Computed values

compound  case  theory  remark  QCC C_Q for In-115 [MHz]  EFG asymmetry parameter η
amorphous In-Ga-Zn oxide (In:Ga:Zn = 5:1:6)  In atom (neighbours O at 2.03, 2.03 and 2.10 Å; H at 1.73 Å; nearest metal Zn at 3.25 Å; 1.73 Å from the defect) at an O vacancy holding one H (charge +1; as H on metal; the missing O was bonded to 2 In and 2 Zn; nearest metals Zn at 2.0 Å, In at 2.1 Å, In at 2.1 Å, Ga at 3.7 Å and Ga at 3.7 Å)  LAK on r2SCAN geometries  such values missed their lab check, which had only other elements; a learned potential made the glass; includes a lasting rearrangement of the glass  -266  0.80
a-In-Ga-O (cation ratio In:Ga = 1:1)  In atom (bonded to 4 O and 1 H; to 5 O without the defect; 1.89 Å from the defect) at an O vacancy holding one H (charge +1; as H on metal; the missing O was bonded to 1 In and 2 Ga; nearest metals Ga at 1.6 Å, In at 2.2 Å, Ga at 2.8 Å, In at 3.4 Å and Ga at 3.6 Å)  r2SCAN  such values missed their lab check, which had only other elements; a learned potential made the glass; includes a lasting rearrangement of the glass; the sign means little, as η is near 1  253  0.91